Calculated properties

Formula, Symmetry, Case, Theory, Remark, Result
GaSb, F4̄3m, "uniaxial tension along [100] superimposed on a constant hydrostatic tensile stress of 2 GPa, other stress components relaxed, stress and strain relative to the hydrostatic state", DFT (r2SCAN), -, transverse strain ε⊥ orthogonal to [010] and the load under an applied tensile strain of 1% -0.2 %; transverse strain ε⊥ orthogonal to [010] and the load under an applied tensile strain of 2.5% -0.6 %; transverse strain ε⊥ orthogonal to [010] and the load under an applied tensile strain of 5% -1.2 %; transverse strain ε⊥ orthogonal to [010] and the load under an applied tensile strain of 7.5% -1.6 %; transverse strain ε⊥ orthogonal to [010] and the load under an applied tensile strain of 10% -2.0 %; transverse strain ε⊥ orthogonal to [010] and the load under an applied tensile strain of 12.5% -2.3 %
cyclo[CH₂CH₂CH₂CH₂CH₂](ads) → cyclo[CH₂CH₂CH₂CH₂CH](ads) + H(ads) on Al-terminated ZrAl₃(110) (D0_23 structure), -, -, RPBE//rev-vdW-DF2, -, apparent activation energy relative to the gas-phase reactant 1.58 eV
a-InGaZnO (In:Ga:Zn = 10:1:1), -, "O atom (bonded to 4 In; 3.36 Å from the defect) at an O vacancy (charge +2; the missing O was bonded to 3 In and 1 Ga; nearest metals Ga at 2.0 Å, In at 2.3 Å, In at 2.4 Å, In at 2.9 Å and In at 3.5 Å)", HSE06 on r2SCAN geometries, such values missed their lab check; a learned potential made the glass; includes a lasting rearrangement of the glass, ¹⁷O quadrupole coupling constant (C_Q) -3.29 MHz
Ge vacancy near the SiO₂/relaxed Si₀.₂₅Ge₀.₇₅(001) interface, -, "d_int = 6.1 Å in Si₀.₂₅Ge₀.₇₅ (interface #2), 1NN shell: 3 Ge, 1 Si", TASK, one site in one model; one charge is only metastable; not converged with the cell's size; the same calculation in HSE06 missed its lab check, energy of the +1/0 transition level relative to the valence-band edge of Si₀.₂₅Ge₀.₇₅ -0.25 eV
m-O₂Zr, -, "vanadium substitutional on zirconium, N↑ − N↓ equivalent to 2 μB at q = -1 and 3 μB at q = -2", hybrid DFT (HSE06), such values missed their lab check, "lattice relaxation energy in charge state -1, starting from the relaxed structure of charge state -2 1.05 eV; Huang–Rhys S of the final charge state -1 after a vertical transition at the geometry of charge state -2 22; ħΩ (charge -1, -1/-2 configuration coordinate) 40 meV; lattice relaxation energy in charge state -2, starting from the relaxed structure of charge state -1 1.08 eV; Huang–Rhys S of the final charge state -2 after a vertical transition at the geometry of charge state -1 25; ħΩ (charge -2, -1/-2 configuration coordinate) 38 meV"
bare Ru(0001) surface, -, "band of the skeletal bend at CH bonded to two C, Pt and Ru (the lower in wavenumber of 2 such; one mode per cell) at the reacting site after the step Pt(MeCp)Me3 → C9H15Pt* + H* (Pt(MeCp)Me3 dissociates at a C-H bond of the ring's methyl), 1.0 nm² supercell", rev-vdW-DF2, such values missed their lab check in r2SCAN+rVV10; the product may have lower forms, harmonic vibrational frequency 453 1/cm
Si-Si bond oxidation of SiH₃-SiH₃ (silicon cluster model) by HO₂⁻ in aqueous solution, -, "2 additional explicit water molecules, 1 M etchant, stepwise oxidation, alternative to the lowest pathway found", LC-ωPBE-D3(BJ)/SMD//B3LYP-D4, this method missed its lab check, activation free energy at 25 °C (largest rise from the reactants or any earlier minimum) 86.5 kJ/mol
CH₃N(CH)CH₂* → CH₃N(CH)CH* + H* on Al/Ru-terminated RuAl(110), -, -, r2SCAN+rVV10//rev-vdW-DF2, not checked against measurements; the slab's lower magnetic state isn't used, ΔE_rxn (species adsorbed separately) -0.58 eV
β-Ga₂O₃, C2/m, "antimony substitutional on gallium (SbGa), Ga site with O coordination number 6 and average bond distance 2.00 Å, supercell moment 0 μB for charge +2, 1 μB for charge +1", DFT (r2SCAN), "one charge is never the lowest (negative U); the host also self-traps holes; from an extrapolated curve; such barriers missed their lab check, and real ones can be far lower", "ΔEb for h⁺ capture (Marcus), initial charge state +1 0.77 eV"
zircon-type O₄SiZr, -, "aluminum–phosphorus complex (AlSi–PSi), charge-state-specific ground-state geometry", hybrid DFT (HSE06), not checked against measurements, "ΔEf (q = 0) at a hydrostatic volume change ΔV/V0 = -1.5% 60 meV; ΔEf (q = 0) at a hydrostatic volume change ΔV/V0 = +1.5% -62 meV; formation enthalpy change of the defect in charge state 0 with -2% equibiaxial strain in the (001) plane 55 meV; formation enthalpy change of the defect in charge state 0 with +2% equibiaxial strain in the (001) plane -60 meV; change in defect formation energy at -1% strain under uniaxial stress along [100] for charge state 0, most favorable orientation 13 meV; change in defect formation energy at +1% strain under uniaxial stress along [100] for charge state 0, most favorable orientation -15 meV"
fluorinated rutile SnO₂(110) slab with 9.3 surface F per nm², -, "reaction Sn* + 4 F* + NMe3(g) → Sn vacancy + SnF4(NMe3)(g) at a top Sn atom (originally bonded to 5 O and 1 F), surface unit cell of 1.29 nm²", RPBE//r2SCAN+rVV10, not checked against measurements; sensitive to the slab's thickness, overall reaction energy per atom removed 1.77 eV
hydrogen-terminated silicon (100)-(2×1) with one hydrogen atom at each end of every dimer, -, "band of the antisymmetric deformation of CH3 bonded to C (12 modes per cell) at the reacting site after the step Si-H* + Mo(NtBu)2(NMe2)2 → Si-Mo(NtBu)2(NMe2)* + HNMe2, 1.2 nm² supercell", rev-vdW-DF2, not checked against measurements; the product may have lower forms, "integrated IR absorption intensity per cell, polarised along the surface normal 11 km/mol"
"initially bare NiSi(010), in the setting Pnma, whose b is the shortest axis, after adsorbing 10.6 O per nm²", -, 1.13 nm² cell, rev-vdW-DF2//r2SCAN+rVV10, "a rebuilt layer, which a real surface needn't reach; the starting surface has a lower form", φ 6.01 eV; change in work function from the unmodified surface 1.14 eV
AlTi, P4/mmm, "CuAu-type (L1₀), relaxed shear in the (111)[112̄] slip system", DFT (r2SCAN), "run without spin, though a magnetic state lies lower at the highest stress", lowest Christoffel eigenvalue ρv² over all propagation directions at 10.5% shear strain 26.8 GPa
gas-phase abstraction Rh(EtCp)(CO)2 + Cl → Rh(cyclo[C(CH2CH2)CHCHCHCH])(CO)2 + HCl, -, -, transition-state theory with Eckart tunneling on ωB97M-V//ωB97X-D3(BJ), not checked against measurements; the pair may be trapped as a complex, log₁₀[k∞(100 °C)/(cm³ molec⁻¹ s⁻¹)] -10.8; log₁₀[k∞(200 °C)/(cm³ molec⁻¹ s⁻¹)] -11.1; log₁₀[k∞(300 °C)/(cm³ molec⁻¹ s⁻¹)] -11.2; log₁₀[k∞(400 °C)/(cm³ molec⁻¹ s⁻¹)] -11.3
beta-N₄Si₃, -, "scandium substitutional on silicon (ScSi), charge 0, spin 1/2, about Cs symmetry, nucleus: Sc with 4 N at 1.97 to 2.06 Å, part of the defect, 2.06 Å from the atom with the most spin", hybrid DFT (HSE06), not checked against measurements, e²qQ/h of ⁴⁵Sc 16.1 MHz; asymmetry parameter η 0.40